Computed values

According to r2SCAN+rVV10, Al1 Fe4 Hf3 [R-3m] has a density of states within about 0.2 eV of the Fermi level of 0.630 states/eV per atom.
At the DFT-HSE06 level, Fe4 Ga1 Sc1 [F-43m] (FM configuration) shows a density of states within about 0.2 eV of the Fermi level of 0.317 states/eV per atom, a spin polarisation near the Fermi level of -3.34 % and a largest spin moment on one atom of 2.849 μB.
According to LAK, Au2 Cd3 Sc2 [R-3m] has a density of states within about 0.2 eV of the Fermi level of 0.418 states/eV per atom.
According to LAK, N2 Ti1 V1 [C2/m] (uniaxially strained by +1.5% along [001], zero transverse strain) has a density of states within about 0.2 eV of the Fermi level of 0.313 states/eV per atom.
At the MS0 level, Pb1 Se4 Sn2 Zn1 [Pmm2] (at the lattice parameters of PbSn2ZnS4) shows a density of states within about 0.2 eV of the Fermi level of 0.076 states/eV per atom.
At the r2SCAN+SOC level, Sc4Pd5In [P4/mmm] shows a density of states within about 0.2 eV of the Fermi level of 0.586 states/eV per atom.
According to vdW-DF-cx, Co1 Cu3 Pt4 [P4/mmm] has a density of states within about 0.2 eV of the Fermi level of 0.846 states/eV per atom, a spin polarisation near the Fermi level of -25.97 % and a largest spin moment on one atom of 1.948 μB.
At the DFT-r2SCAN level, Co1 Ni4 Pt1 [Pm] shows a density of states within about 0.2 eV of the Fermi level of 0.931 states/eV per atom, a spin polarisation near the Fermi level of -66.08 % and a largest spin moment on one atom of 2.031 μB.
According to r2SCAN+rVV10, H1 Ni1 Se2 [Pmn21] (at the lattice parameters of HNiS2) has a density of states within about 0.2 eV of the Fermi level of 0.285 states/eV per atom.
According to DFT-HSE06, Ag8Cu [P-3m1] has a density of states within about 0.2 eV of the Fermi level of 0.228 states/eV per atom.
According to r2SCAN+rVV10, Sc2Bi2TeSe [P4mm] (+1% biaxial strain in the (100) plane) has a density of states within about 0.2 eV of the Fermi level of 0.127 states/eV per atom, an energy relative to the unstrained cell of 1.437 meV/atom and a mean in-plane stress, positive in tension of 0.958 GPa.
According to DFT (LDA), Cu6 Ti1 Y1 [Pmm2] has a density of states within about 0.2 eV of the Fermi level of 0.643 states/eV per atom.
According to r2SCAN+D3(BJ), CuCN2 [R-3m] has a density of states within about 0.2 eV of the Fermi level of 0.483 states/eV per atom and a mean Fermi velocity of 3.923 10⁵ m/s.
According to r2SCAN+SOC, TaW5Mo [Fmm2] has a density of states within about 0.2 eV of the Fermi level of 0.381 states/eV per atom.
According to DFT-r2SCAN, C2 Si2 U3 [I4/mmm] has a density of states within about 0.2 eV of the Fermi level of 1.051 states/eV per atom, a spin polarisation near the Fermi level of 63.83 % and a largest spin moment on one atom of 1.899 μB.
At the DFT-PBEsol level, GdNdO2 [R-3m] shows a density of states within about 0.2 eV of the Fermi level of 1.728 states/eV per atom, a mean Fermi velocity of 1.141 10⁵ m/s, a spin polarisation near the Fermi level of 68.38 % and a largest spin moment on one atom of 6.744 μB.
At the rSCAN level, orthorhombic Cu2GeSe3 [Imm2] shows a density of states within about 0.2 eV of the Fermi level of 0.129 states/eV per atom.
At the DFT-r2SCAN level, Ag1 Au1 In4 La2 [Amm2] shows a density of states within about 0.2 eV of the Fermi level of 0.433 states/eV per atom.
At the DFT-r2SCAN level, α-LiBi shows a density of states within about 0.2 eV of the Fermi level of 0.310 states/eV per atom and a mean Fermi velocity of 13.92 10⁵ m/s.
At the DFT (LDA) level, Ca1 Cr1 Rh2 [P4/mmm] (at a pressure of 9 GPa) shows a density of states within about 0.2 eV of the Fermi level of 1.151 states/eV per atom, a mean Fermi velocity of 2.507 10⁵ m/s, a largest spin moment on one atom of 0.000 μB and a spin polarisation near the Fermi level of 22.38 %.
At the DFT-PBEsol level, Mn1 Ni4 Y1 [F-43m] shows a density of states within about 0.2 eV of the Fermi level of 0.816 states/eV per atom, a spin polarisation near the Fermi level of -48.59 % and a largest spin moment on one atom of 3.796 μB.
According to DFT-r2SCAN, Ge2 Ni1 Sr1 [Cmcm] ((010) plane strained biaxially by +2.4%, remaining dimensions unchanged) has a density of states within about 0.2 eV of the Fermi level of 0.526 states/eV per atom, an energy relative to the unstrained cell of 10.64 meV/atom and a mean in-plane stress, positive in tension of 3.549 GPa.
At the DFT-HSE06 level, Al5 Ni1 Rh1 Ru3 [P4mm] (remark: doubtful) shows a density of states within about 0.2 eV of the Fermi level of 0.265 states/eV per atom.
According to DFT (LDA), Se6 Sn1 Ti2 [P-31m] (at the lattice parameters of Hf2SnSe6) has a density of states within about 0.2 eV of the Fermi level of 0.454 states/eV per atom.
According to DFT-PBEsol, Co1 Pd3 Pt1 Ru5 [Pmm2] (at the lattice parameters of Fe5CoPd3Pt) has a density of states within about 0.2 eV of the Fermi level of 1.246 states/eV per atom, a spin polarisation near the Fermi level of -2.11 % and a largest spin moment on one atom of 1.123 μB.
At the HSE12s level, Al2 Pd1 [Fm-3m] shows a density of states within about 0.2 eV of the Fermi level of 0.329 states/eV per atom and a mean Fermi velocity of 12.42 10⁵ m/s.
At the DFT-PBEsol level, Cu2 Rh1 [Cmcm] shows a density of states within about 0.2 eV of the Fermi level of 1.075 states/eV per atom, a shear modulus (Hill average) of 61.27 GPa, a Young's modulus (Hill average) of 166.8 GPa, a Poisson's ratio (Hill average) of 0.361, a longitudinal speed of sound in a polycrystal of 5.200 km/s and a transverse speed of sound in a polycrystal of 2.426 km/s.
At the v2-sregTM level, Y3RuPb3Ge2 [P-62m] shows a density of states within about 0.2 eV of the Fermi level of 0.497 states/eV per atom.
At the BEEF-vdW level, Ge1 Mn1 Zr1 [I4/mmm] (+0.75% strain applied along the [001] axis) shows a density of states within about 0.2 eV of the Fermi level of 0.735 states/eV per atom, a spin polarisation near the Fermi level of 3.54 %, a largest spin moment on one atom of 2.212 μB, an energy relative to the unstrained cell of 0.556 meV/atom and a uniaxial stress, positive in tension of 1.373 GPa.
According to DFT-HSE06, A15 Zr3Au ((111) plane strained biaxially by +3%) has a density of states within about 0.2 eV of the Fermi level of 0.606 states/eV per atom.
According to DFT-r2SCAN, Co1 Ga1 Pt1 U2 [Pmc21] has a density of states within about 0.2 eV of the Fermi level of 1.148 states/eV per atom, a spin polarisation near the Fermi level of 28.99 % and a largest spin moment on one atom of 1.709 μB.
According to r2SCAN+D3(BJ), TiSe2 (titanium diselenide) [P63mc] (at a pressure of 2 GPa) (remark: doubtful: the average over energy may be far from the value at the Fermi level itself, and can even change the other way) has a density of states within about 0.2 eV of the Fermi level of 0.276 states/eV per atom.